| formula | symmetry | case | functional | remark | result | measured |
|---|---|---|---|---|---|---|
| NaLiMnI2Br2 | #5 | - | LDA | - | total magnetic moment per atom 0.71 μB per atom | - |
| In4Al3Sb7 | #8 | neutral vacant In site (VIn) (site 1 of 4), 42-atom host supercell, chemical potentials taken from the elemental phases | r2SCAN+rVV10 | doubtful: it includes the strain energy of another functional's geometry | ΔE_f 2.63 eV | - |
| ordered PtSe1.8Te0.2 | #8 | - | rVV10 | - | volume 22.3 Å³/atom | - |
| Nb4InTe4Se4 | #216 | neutral Nb on the Se site (NbSe), 52-atom simulation cell | PBEsol | doubtful: the cells may differ in a second way, such as a distortion that only some of them made, so their differences needn't come from the stated change | DOS within ~0.4 eV of E_F 0.536 states/eV per atom | - |
| GdNbO4 | #15 | Ir substitutional on Nb (IrNb), 1 out of 4 | PBEsol | doubtful | net spin magnetization integrated over the cell 30 μ_B | - |
| Y3RhNi | #11 | (010)-oriented surface, 5.9 Å thick film | r²SCAN | - | surface energy γ 1.18 J m⁻² | - |
| Li2CrCl4 | #15 | neutral O interstitial (O(i)), 28-atom host supercell, chemical potentials taken from the elemental phases | r²SCAN | not the ground state | ΔE_f -0.52 eV | - |
| Sc4Rh2CuZn | #166 | (10-10)-oriented surface, 5.3 Å thick film | r2SCAN+rVV10 | doubtful: it includes the strain energy of another functional's geometry | surface energy γ 1.78 J m⁻² | - |
| Zn4S3Te | R3m | (11-20) surface, 5.9 Å film | HSE06 | - | calculated bandgap energy 2.98 eV | - |
| Ir3Ni | #187 | (11-20)-oriented surface, 5.4 Å thick film | BLYP | - | calculated bandgap energy 0.00 eV | - |
| ZrTaCoNi3 | #160 | - | EAM (force field) | - | transverse sound velocity v_t of the polycrystalline aggregate 2.514 km/s; θ_D from elastic constants 355.2 K | - |
| TiPdGe | #186 | - | LDA | doubtful: it includes the strain energy of another functional's geometry | ΔH_f -0.69 eV/atom | - |
| In3Se4 | - | neutral In vacancy (6-fold site) in a sheet, 28-atom cell | HISS | doubtful | vacuum work function 5.86 eV | - |
| Sr2ZnGa4Al3 | #115 | neutral vacant Ga site (VGa) (site 3 of 3), 30-atom simulation cell | r²SCAN | - | DOS within ~0.4 eV of E_F 0.265 states/eV per atom | - |
| Co3Ga2Ge | Cmmm | neutral Ge vacancy, 24-atom cell, from the pure elements | HSE06 | doubtful: it includes the strain energy of another functional's geometry | ΔE_f 2.04 eV | - |
| AgCu2 | #227 | - | r²SCAN | - | DOS within ~0.4 eV of E_F 0.278 states/eV per atom | - |
| Ru5Rh4Pt | Pm | neutral O interstitial, 40-atom cell, from the pure elements | SevenNet-l3i5 (machine-learned potential) | - | ΔE_f 1.53 eV | - |
| ordered W0.75Mo0.25C | #44 | - | r²SCAN | - | DOS within ~0.2 eV of E_F 0.150 states/eV per atom | - |
| Nb2W3Mo6 | C2/m | (110) surface, 8.8 Å film | r²SCAN | - | DOS within ~0.2 eV of E_F 0.776 states/eV per atom | - |
| CoAl5 | #140 | Fe substitutional on Co (FeCo), 1 out of 4 | PBEsol | - | DOS within ~0.4 eV of E_F 0.401 states/eV per atom | - |
| SrPdBi2O6 | #146 | Si substitutional on Bi (SiBi) (site 2 of 2), 1 out of 8 | r²SCAN | - | substitution energy E_sub -2.51 eV | - |
| MgNbPd6 | P4/mmm | Sc substituting for Nb, 1 in 4 | PBEsol | - | substitution energy E_sub -1.11 eV | - |
| TlCdSb | #62 | neutral interstitial Cd (Cd(i)), 24-atom simulation cell | PBEsol | - | largest displacement magnitude among host-lattice atoms 0.850 angstrom | - |
| MnCr3Co4Ge4 | C2/m | - | r²SCAN | - | volume 12.6 Å³/atom | - |
| chalcopyrite CdSiAs2 | - | Mn substitutional on Si (MnSi), 10% Mn-doped | HSEsol | doubtful: the cell isn't fully relaxed | calculated width of the largest electronic gap close to E_F 1.052 eV; calculated HOMO-LUMO energy gap ΔE_HL 0.000 eV; net spin magnetization integrated over the cell 3 μ_B; largest local magnetic moment (spin contribution) 4.087 μ_B | undoped CdSiAs2 (chalcopyrite, I-42d): band gap = 1.55 eV |
| Hf2MnO3 | #190 | - | PBEsol+DMFT | - | maximum dynamically screened moment of a d shell in the paramagnetic state 4.464 μ_B; largest unscreened (instantaneous) d-shell local moment 4.537 μ_B | - |
| ScCu2Si | #63 | - | r²SCAN | - | DOS within ~0.2 eV of E_F 0.377 states/eV per atom | - |
| Cu2ZrSTe2 | C2/m | - | PBEsol | without LO-TO splitting | highest Γ-point phonon frequency 308 1/cm | - |
| Mn2CuAs2O8 | #2 | (001)-oriented surface, 6.2 Å thick film | r²SCAN | - | mean NN distance 1.755 angstrom; slab thickness d between the centres of the outermost atoms 4.786 angstrom; minimum nearest-neighbour distance 1.664 angstrom | - |
| Au4GeP10 | #160 | neutral P on the Au site (PAu) (4-fold site), 30-atom simulation cell | r²SCAN | - | DOS within ~0.4 eV of E_F 0.239 states/eV per atom | - |
| Zr2AgAl2 | P4/mbm | (100) surface, 9.9 Å film | HISS | - | calculated bandgap energy 0.00 eV | - |
| SrZnGa | #194 | - | PBEsol | doubtful: it relaxed to a cell whose proportions differ from the given one's by over 8%; without LO-TO splitting | highest Γ-point phonon frequency 177 1/cm | - |